DFT (r2SCAN) predicts that CoIrGe2 (Pmn2_1) (-1% uniaxial strain along [010]) has a longest Ir–neighbour distance in the first coordination sphere of 3.123 angstrom and a mean strain normal to the load axis of 0.537 %. DFT (r2SCAN) gives YRuIr (Imma) a longest Ir–neighbour distance in the first coordination sphere of 2.702 angstrom. DFT (r2SCAN) predicts that B19 WIr (Pmma) (-2.25% biaxial strain in the (010) plane) has a longest Ir–neighbour distance in the first coordination sphere of 2.805 angstrom and a relative change in the (010) interplanar spacing of 1.412 %. DFT (r2SCAN) gives Ir5Pt (Cmmm) (+2% biaxial strain in the (001) plane) a longest Ir–neighbour distance in the first coordination sphere of 2.829 angstrom and a relative change in the (001) interplanar spacing of -1.659 %. DFT (r2SCAN) predicts that VMnIrNi (Pmmm) (-1% uniaxial strain along [100]) (remark: doubtful) has a longest Ir–neighbour distance in the first coordination sphere of 2.648 angstrom and a mean strain normal to the load axis of 0.372 %. DFT (r2SCAN) predicts that MgIr3 (Imm2) has a longest Ir–neighbour distance in the first coordination sphere of 2.813 angstrom. hybrid DFT (HSE06) predicts that IrN2 (P21/c) (-2.4% uniaxial strain along [010]) has a longest Ir–neighbour distance in the first coordination sphere of 2.075 angstrom and a mean strain normal to the load axis of 0.318 %. DFT (r2SCAN) predicts that MoIr5 (Cmmm) (at 8 GPa) has a longest Ir–neighbour distance in the first coordination sphere of 2.799 angstrom and a volume change of -2.090 %.